First-principles data

* β-Si3N4(0001) with 6.0 NH2 and 6.0 NH per nm², surface N atom (bonded to 2 H, and to Mo of the adsorbate; donating 2 H bonds to N; 1.0 Å above the adsorbate-free surface's top heavy atom) beside reacted MoF6 (split into F5H2MoN (with NH2 from the slab, with no bond to the surface) and F (on Si)), coverage 0.67 per nm²: r2SCAN+rVV10 (remark: other products may be lower) N-H bond length (min) 1.03 Å, longest N–H bond length 1.07 Å, N–Mo bond length to the adsorbate 1.87 Å, d_min(H···N) as H-bond donor 1.69 Å
* clean amorphous InGaZnO4 surface, N atom (bonded to 3 H, and to Zn of the surface; donating an H bond to O) of intact adsorbed NH3, coverage 0.86 per nm²: r2SCAN+rVV10 (remark: one small patch, and a learned potential made the glass) N-H bond length (min) 1.01 Å, longest N–H bond length 1.04 Å, N(adsorbate)-Zn(surface) bond distance 2.04 Å, d(H···O) of the donated H-bond 1.90 Å, height relative to the topmost heavy atom of the surface before adsorption 0.3 Å